DFT results

According to LAK, ScRuZn5 (P4/mmm) has a density of states within about 0.2 eV of the Fermi level of 0.550 states/eV per atom.
At the optB86b-vdW level, CdSnS (P21/m) shows a density of states within about 0.2 eV of the Fermi level of 0.269 states/eV per atom.
At the PBEsol level, B2 IrAl (uniaxial [001] strain of +0.75%) (remark: doubtful: the average over energy may be far from the value at the Fermi level itself, and can even change the other way) shows a density of states within about 0.2 eV of the Fermi level of 0.332 states/eV per atom.
At the PBEsol level, Nb2GaC MAX phase (P63/mmc) (uniaxial [0001] strain of +0.5%) shows a density of states within about 0.2 eV of the Fermi level of 0.426 states/eV per atom, an energy relative to the unstrained cell of 0.243 meV/atom and a uniaxial stress, positive in tension of 1.022 GPa.